Simulation summary

According to transition-state theory on optB88-vdW//r2SCAN+rVV10, the reaction C2H5S* → C2H4 + S* + H* at a full inhibitor layer of ethanethiol (bound by EtSH → C2H5S* + ½ H2; 5.0 per nm²) on bare TiN(100) (1.78 nm² cell) (remark: r2SCAN+rVV10 missed its lab check on layers' densities and losses; the loss may only thin the layer; with estimated vibrations) has a log10 of the site-normalised net rate (s⁻¹) at 150 °C, parallel reactions not considered of -13.1, a log10 of the site-normalised net rate (s⁻¹) at 250 °C, parallel reactions not considered of -8.0, a log10 of the site-normalised net rate (s⁻¹) at 350 °C, parallel reactions not considered of -4.6 and a log10 of the site-normalised net rate (s⁻¹) at 450 °C, parallel reactions not considered of -2.1.
According to transition-state theory on ωB97M-V//r2SCAN+rVV10, the reaction O-[C5H10F3Si]* + HfCl4 → O-HfCl3* + [C5H10F3Si]Cl at a full inhibitor layer of (dimethylamino)dimethyl(3,3,3-trifluoropropyl)silane (bound by SiMe2(C2H4CF3)(NMe2) + H* → SiC5H10F3* + C2H7N; 2.1 per nm²), less one molecule per cell, on amorphous SiO$_2$ film surface with an areal OH density of 4.1/nm² (supercell area 1.45 nm², p$_{gas}$ = 10 Pa) (remark: not checked against measurements; one patch of a glass that a learned potential made; the slab has a lower form; with estimated vibrations) has a log10 of the site-normalised net rate (s⁻¹) at 150 °C, parallel reactions not considered of -3.1, a log10 of the site-normalised net rate (s⁻¹) at 250 °C, parallel reactions not considered of -2.7 and a log10 of the site-normalised net rate (s⁻¹) at 350 °C, parallel reactions not considered of -2.4.
At the transition-state theory on HSE06-D3(BJ)//r2SCAN+rVV10 level, the reaction O-H* + Hf(NMe2)4 → O-Hf(NMe2)3* + HNMe2 (Hf(NMe2)4 = tetrakis(dimethylamido)hafnium) at a full inhibitor layer of dichlorodimethylsilane (bound by SiMe2Cl2 + H* → SiC2H6Cl* + HCl; 3.3 per nm²) on amorphous HfO$_2$ film surface with an areal OH density of 6.7/nm² (supercell area 1.19 nm², p$_{gas}$ = 10 Pa) (remark: not checked against measurements; a surface atom is drawn up, over an unknown barrier; one patch of a glass that a learned potential made; with estimated vibrations) shows a log10 of the site-normalised net rate (s⁻¹) at 150 °C, parallel reactions not considered of -27.6, a log10 of the site-normalised net rate (s⁻¹) at 250 °C, parallel reactions not considered of -23.4 and a log10 of the site-normalised net rate (s⁻¹) at 350 °C, parallel reactions not considered of -20.5.
According to transition-state theory on optB88-vdW//r2SCAN+rVV10, the reaction Hf(NMe2)4 → C8H23HfN4* + H* (by C-H scission; Hf(NMe2)4 = tetrakis(dimethylamido)hafnium) at a full inhibitor layer of 1-hexene (bound by BuCHCH2 → C6H11* + ½ H2; 3.4 per nm²) on clean (110) facet of W (supercell area 1.48 nm², p$_{gas}$ = 10 Pa) (remark: not checked against measurements; assumes that the H is carried off; the inhibitors move aside, over an unknown barrier; with estimated vibrations) has a log10 of the site-normalised net rate (s⁻¹) at 150 °C, parallel reactions not considered of -11.8, a log10 of the site-normalised net rate (s⁻¹) at 250 °C, parallel reactions not considered of -10.9 and a log10 of the site-normalised net rate (s⁻¹) at 350 °C, parallel reactions not considered of -10.2.
At the transition-state theory on r2SCAN+rVV10 level, the reaction Hf(NMe2)4 → Hf(NMe2)3* + NMe2* (Hf(NMe2)4 = tetrakis(dimethylamido)hafnium) at a full inhibitor layer of octylphosphonic acid (bound by OctPO3H2 → PC8H18O3* + ½ H2; 5.4 per nm²), less one molecule per cell, on clean (111) facet of Cu (supercell area 1.48 nm², p$_{gas}$ = 10 Pa) (remark: not checked against measurements; a surface atom is drawn up, over an unknown barrier; from a constrained structure, not a true saddle; its electronic state is in doubt; the final products' energy is unknown; the inhibitors move aside, over an unknown barrier; the reference layer relaxed to a lower form; with estimated vibrations) shows a log10 of the site-normalised net rate (s⁻¹) at 150 °C, parallel reactions not considered of -61.8, a log10 of the site-normalised net rate (s⁻¹) at 250 °C, parallel reactions not considered of -51.0 and a log10 of the site-normalised net rate (s⁻¹) at 350 °C, parallel reactions not considered of -43.7.
At the transition-state theory on rev-vdW-DF2//r2SCAN+rVV10 level, the reaction [C7H18NSi]* + Ru(EtCp)2 → EtCp* + [C7H18NSi]Ru(EtCp)* (Ru(EtCp)2 = bis(ethylcyclopentadienyl)ruthenium) at a full inhibitor layer of (diethylamino)trimethylsilane (bound by SiMe3(NEt2) → SiC7H18N* + ½ H2; 1.9 per nm²) on clean (0001) facet of Ru (supercell area 1.57 nm², p$_{gas}$ = 10 Pa) (remark: not checked against measurements; from a constrained structure, not a true saddle; the final products' energy is unknown; with estimated vibrations) shows a log10 of the site-normalised net rate (s⁻¹) at 150 °C, parallel reactions not considered of -54.8, a log10 of the site-normalised net rate (s⁻¹) at 250 °C, parallel reactions not considered of -44.6 and a log10 of the site-normalised net rate (s⁻¹) at 350 °C, parallel reactions not considered of -37.7.
According to transition-state theory on r2SCAN+rVV10, the reaction Cl* + SiH3Cl → H* + SiH2Cl2 on Si0.5Ge0.5(100)-(2×1), with one Cl on each dimer atom (1.22 nm² cell, gas at 10 Pa) (remark: this method missed its lab check on sticking probabilities; one random arrangement of the alloy) has a log10 of the site-normalised net rate (s⁻¹) at 150 °C, parallel reactions not considered of -14.6, a log10 of the site-normalised net rate (s⁻¹) at 250 °C, parallel reactions not considered of -11.7, a log10 of the site-normalised net rate (s⁻¹) at 350 °C, parallel reactions not considered of -9.7 and a log10 of the site-normalised net rate (s⁻¹) at 450 °C, parallel reactions not considered of -8.3.
At the transition-state theory on rev-vdW-DF2//r2SCAN+rVV10 level, the reaction O-H* + MoCl5 → O-MoCl4* + HCl at a full inhibitor layer of pinacolborane (bound by HBpin + H* → BC6H12O2* + H2; 2.7 per nm²), less one molecule per cell, on amorphous Al$_2$O$_3$ film surface with an areal OH density of 7.2/nm² (supercell area 1.11 nm², p$_{gas}$ = 10 Pa) (remark: not checked against measurements; one patch of a glass that a learned potential made; the slab has a lower form; with estimated vibrations) shows a log10 of the site-normalised net rate (s⁻¹) at 250 °C, parallel reactions not considered of -2.4, a log10 of the site-normalised net rate (s⁻¹) at 400 °C, parallel reactions not considered of -2.4 and a log10 of the site-normalised net rate (s⁻¹) at 550 °C, parallel reactions not considered of -2.3.
According to transition-state theory on r2SCAN+rVV10, the reaction Si-H* + MoO2Cl2 → Si-(MoO2Cl2·H)* on Si(100)-2×1:H, with a single H on every dimer atom (supercell area 1.18 nm², p$_{gas}$ = 10 Pa) (remark: this method missed its lab check on sticking probabilities; a lower, reacted state exists; the product can fall back, so it assumes a further step that takes 1 s; with estimated vibrations) has a log10 of the site-normalised net rate (s⁻¹) at 150 °C, parallel reactions not considered of -6.8, a log10 of the site-normalised net rate (s⁻¹) at 250 °C, parallel reactions not considered of -8.1, a log10 of the site-normalised net rate (s⁻¹) at 350 °C, parallel reactions not considered of -9.0 and a log10 of the site-normalised net rate (s⁻¹) at 450 °C, parallel reactions not considered of -9.6.
According to transition-state theory on optB88-vdW//r2SCAN+rVV10, the reaction MoCl5 → MoCl4* + Cl* at a full inhibitor layer of aniline (bound by aniline → C6H6N* + ½ H2; 3.9 per nm²), less one molecule per cell, on (2×1) oxygen-covered Mo(110) surface (½ ML in threefold sites) (supercell area 1.82 nm², p$_{gas}$ = 10 Pa) (remark: not checked against measurements; the adsorbed precursor is ionized, so this holds only at about one per cell; the product can fall back, so it assumes a further step that takes 1 s; with estimated vibrations) has a log10 of the site-normalised net rate (s⁻¹) at 250 °C, parallel reactions not considered of 1.4, a log10 of the site-normalised net rate (s⁻¹) at 400 °C, parallel reactions not considered of -2.0 and a log10 of the site-normalised net rate (s⁻¹) at 550 °C, parallel reactions not considered of -4.2.
According to transition-state theory on optB88-vdW//r2SCAN+rVV10, the reaction Hf(NMe2)4 → Hf(NMe2)3* + NMe2* (Hf(NMe2)4 = tetrakis(dimethylamido)hafnium) at a full inhibitor layer of 3-hexyne (bound by hexyne + H* → C6H11*; 2.7 per nm²), less one molecule per cell, on OH-terminated a-MoO$_3$ (4.1 OH/nm²) as a model for molybdenum native oxide (supercell area 1.46 nm², p$_{gas}$ = 10 Pa) (remark: not checked against measurements; a surface atom is drawn up, over an unknown barrier; from a constrained structure, not a true saddle; one patch of a glass that a learned potential made; the product can fall back, so it assumes a further step that takes 1 s; with estimated vibrations) has a log10 of the site-normalised net rate (s⁻¹) at 150 °C, parallel reactions not considered of 4.1, a log10 of the site-normalised net rate (s⁻¹) at 250 °C, parallel reactions not considered of 1.4 and a log10 of the site-normalised net rate (s⁻¹) at 350 °C, parallel reactions not considered of -1.4.
According to transition-state theory on r2SCAN+rVV10, the reaction N-H* + Ru(EtCp)(dmpd) → N-Ru(dmpd)* + EtCpH (Ru(EtCp)(dmpd) = (2,4-dimethylpentadienyl)(ethylcyclopentadienyl)ruthenium) at a full inhibitor layer of acetic acid (bound by AcOH + NH2* → C2H3O2* + NH3; 4.3 per nm²) on amorphous Si$_3$N$_4$, surface groups: 4.3 NH$_2$/nm² + 4.3 NH/nm² (supercell area 1.16 nm², p$_{gas}$ = 10 Pa) (remark: not checked against measurements; a spectator ligand has slipped on or left its metal; its edge-sharing tetrahedra may be unusually reactive; one patch of a glass that a learned potential made; the slab has a lower form; with estimated vibrations) has a log10 of the site-normalised net rate (s⁻¹) at 150 °C, parallel reactions not considered of -32.6 and a log10 of the site-normalised net rate (s⁻¹) at 250 °C, parallel reactions not considered of -26.7.